Calculated properties

rVV10 gives rhombohedral GeSi$_{2}$Sn [No. 160] a cell volume per atom of 25.6 Å^3/atom.